First-principles data

[r2SCAN] amorphous indium zinc oxide with an atomic In:Zn ratio of 1:3, O atom (bonded to 1 In and 3 Zn; to 1 In and 2 Zn without the defect; 2.41 Å from the defect) at interstitial H (charge -1; as H on metal; nearest metals Zn at 1.7 Å, In at 1.9 Å, Zn at 2.2 Å, In at 2.5 Å and Zn at 2.9 Å) (remark: not checked against measurements; a learned potential made the glass; usually not the lowest form at this charge; without the cell's charged background, about 0.2 eV higher per unit of positive charge; with the core hole its sign may differ): O 1s binding energy shift without final-state effects, relative to the O average in the defect-free film = -0.51 eV, O 1s BE shift (initial state only, same atom, defective minus pristine) = -0.35 eV
[r2SCAN] amorphous gallium zinc oxide with an atomic Ga:Zn ratio of 1:5, O atom (bonded to 4 Zn; 2.92 Å from the defect) (the higher in shift of 2 such) at an O vacancy holding one H (charge +1; as H on metal; the missing O was bonded to 5 Zn; nearest metals Zn at 1.9 Å, Zn at 2.3 Å, Zn at 2.3 Å, Zn at 2.4 Å and Zn at 2.7 Å) (remark: not checked against measurements; a learned potential made the glass; without the cell's charged background, about 0.2 eV higher per unit of positive charge; with the core hole its sign may differ): O 1s binding energy shift without final-state effects, relative to the O average in the defect-free film = 0.27 eV, O 1s BE shift (initial state only, same atom, defective minus pristine) = 0.10 eV
[r2SCAN] amorphous oxide with a metal composition of In:Ga:Zn = 1:4:1, O atom (bonded to 2 Ga and 1 Zn; 3.98 Å from the defect) at an O vacancy (charge 0; the missing O was bonded to 1 In and 2 Ga; nearest metals Ga at 1.3 Å, In at 1.9 Å, Ga at 2.0 Å, Zn at 3.3 Å and Ga at 3.4 Å) (remark: not checked against measurements; a learned potential made the glass; with the core hole its sign may differ): O 1s binding energy shift without final-state effects, relative to the O average in the defect-free film = 0.01 eV, O 1s BE shift (initial state only, same atom, defective minus pristine) = -0.03 eV
[r2SCAN] amorphous oxide with a metal composition of In:Ga:Zn = 10:1:1, O atom (bonded to 3 In and 1 Ga; 2.79 Å from the defect) at interstitial H (charge -1; as H on metal; nearest metals In at 1.8 Å, Ga at 2.3 Å, In at 2.9 Å, In at 2.9 Å and In at 3.7 Å) (remark: not checked against measurements; a learned potential made the glass; usually not the lowest form at this charge; without the cell's charged background, about 0.2 eV higher per unit of positive charge; with the core hole its sign may differ): O 1s binding energy shift without final-state effects, relative to the O average in the defect-free film = -0.09 eV, O 1s BE shift (initial state only, same atom, defective minus pristine) = -0.13 eV
[r2SCAN] amorphous indium gallium oxide with an atomic In:Ga ratio of 1:2, O atom (bonded to 1 In and 3 Ga; 2.86 Å from the defect) at an O vacancy holding two H (charge 0; as two H on metals; the missing O was bonded to 2 In and 1 Ga; nearest metals Ga at 1.9 Å, Ga at 2.7 Å, In at 2.9 Å, Ga at 3.2 Å and In at 3.3 Å) (remark: not checked against measurements; a learned potential made the glass; with the core hole its sign may differ): O 1s binding energy shift without final-state effects, relative to the O average in the defect-free film = -0.09 eV, O 1s BE shift (initial state only, same atom, defective minus pristine) = -0.09 eV
[r2SCAN] amorphous oxide with a metal composition of In:Ga:Zn = 2:1:1, O atom (bonded to 3 In and 1 Zn; 3.41 Å from the defect) at an O vacancy (charge 0; the missing O was bonded to 2 In, 1 Ga and 1 Zn; nearest metals Ga at 2.2 Å, Zn at 2.2 Å, In at 2.3 Å, In at 2.6 Å and In at 3.0 Å) (remark: not checked against measurements; a learned potential made the glass; includes a lasting rearrangement of the glass; with the core hole its sign may differ): O 1s binding energy shift without final-state effects, relative to the O average in the defect-free film = 0.23 eV, O 1s BE shift (initial state only, same atom, defective minus pristine) = 0.31 eV
[r2SCAN] amorphous InGaZnO4 (cooled at 3 K/ps), O atom (bonded to 2 In, 1 Ga and 1 Zn; to 1 In, 1 Ga and 1 Zn without the defect; 3.32 Å from the defect) at an O vacancy with one H 3.6 Å away (charge -1; as H on metal; the missing O was bonded to 2 In and 1 Zn; the metals nearest to the vacant site are Zn at 1.4 Å, Ga at 1.5 Å, In at 2.4 Å, Zn at 2.9 Å and Zn at 3.5 Å) (remark: not checked against measurements; a learned potential made the glass; metals trap two of the electrons, and in HSE06 such forms are almost never as stable as charge +1; without the cell's charged background, about 0.2 eV higher per unit of positive charge; with the core hole its sign may differ): O 1s binding energy shift without final-state effects, relative to the O average in the defect-free film = 0.41 eV, O 1s BE shift (initial state only, same atom, defective minus pristine) = 0.00 eV
[r2SCAN] amorphous In-Ga-Zn oxide (In:Ga:Zn = 2:3:1), O atom (bonded to 2 Ga and 1 Zn; 2.64 Å from the defect) at an O vacancy holding two H (charge +2; as one H on metal and a hydroxyl; the missing O was bonded to 1 In, 2 Ga and 1 Zn; nearest metals Ga at 1.8 Å, Ga at 2.3 Å, In at 2.4 Å, Zn at 2.8 Å and Ga at 3.4 Å) (remark: not checked against measurements; a learned potential made the glass; without the cell's charged background, about 0.2 eV higher per unit of positive charge; with the core hole its sign may differ): O 1s binding energy shift without final-state effects, relative to the O average in the defect-free film = 0.69 eV, O 1s BE shift (initial state only, same atom, defective minus pristine) = 0.59 eV